First-principles data

Q: What does r²SCAN give for GaRh$_5$La$_2$B$_2$ in P4/mbm?
A: The permittivity at 633 nm (ε1) is 7.4 and the permittivity at 633 nm (ε2) is 17.